First-principles data

scattering in proportion to the density of states in r2SCAN with spin-orbit coupling run on MgHgIn₄Se₈ (F-43m, no. 216), temperature: 300, doping: 20 finished: thermopower at p = 10²⁰ cm⁻³ and T = 300 K with a scattering rate proportional to the density of states = 209 μV/K
scattering in proportion to the density of states in r2SCAN with spin-orbit coupling run on InGaN₂ (P-4m2, no. 115), temperature: 300, doping: 20 finished: thermopower at p = 10²⁰ cm⁻³ and T = 300 K with a scattering rate proportional to the density of states = 97 μV/K